* bare (100)-oriented Si substrate with p(2×2)-ordered buckled dimers vs. an a-HfO$_2$ substrate with 6.7 surface OH groups/nm², initial uptake of AsH3 with no inhibitor, P$_{prec}$ = 10 Pa: transition-state theory on HSE06-D3(BJ)//r²SCAN+rVV10 (no better than guessing on published processes) (remark: r2SCAN+rVV10 missed its lab check on sticking probabilities; first steps on ideal surfaces, not a film's selectivity; one patch of a glass that a learned potential made; the limits are for a further step that takes 1 s or no time; this approach missed its lab check on selectivity; uptake on HfO2 may be too low) lower limit of log10 of the uptake rate on bare Si over that on HfO2 (400 °C) 4.1, lower limit of log10 of the uptake rate on bare Si over that on HfO2 (500 °C) 3.2, lower limit of log10 of the uptake rate on bare Si over that on HfO2 (600 °C) 1.4, upper limit of log10 of the uptake rate on bare Si over that on HfO2 (400 °C) 16.3, upper limit of log10 of the uptake rate on bare Si over that on HfO2 (500 °C) 13.8, upper limit of log10 of the uptake rate on bare Si over that on HfO2 (600 °C) 13.2